Calculated properties

Compound & Symmetry & System & Method & Result \\
\hline
Al$_{2}$In$_{2}$N$_{3}$As & Cmm2, #35 & at 4.5 gigapascals & DFT-r2SCAN & longest N–neighbour distance in the first coordination sphere 2.192 Å; change in cell volume -3.215 % \\
NSe$_{2}$O & P$\bar{1}$, #2 & at 2 gigapascals & r²SCAN+D3(BJ) & longest N–neighbour distance in the first coordination sphere 1.813 Å; change in cell volume -9.739 % \\
Sc2AlGaN4 & C2/m & +1.2% biaxial strain in the (001) plane & DFT-r2SCAN & longest N–neighbour distance in the first coordination sphere 2.238 Å; strain component in the direction normal to (001) -0.981 % \\